## Ta2CoAl3 [No. 166], at 7.5 GPa
DFT (LDA) results
mean atomic volume: 13.6 Å³/atom

## diyttrium carbide electride
DFT (r2SCAN) results
electronic density of states near the Fermi level (within about 0.2 eV): 0.775 states/eV per atom
⟨vF⟩: 2.354 10⁵ m/s

## VIr2Rh [No. 123], +1% biaxial strain in the (110) plane
r2SCAN+SOC results
mean atomic volume: 13.9 Å³/atom

## Ba2ScLiO4 [P4/mmm]
DFT (LDA) results
lowest Γ-point phonon frequency excluding acoustic modes (imaginary reported as negative): 73.36 1/cm
mean electronic dielectric constant ε∞: 4.377
directionally averaged long-wavelength refractive index: 2.092
optical birefringence (extraordinary minus ordinary): -0.111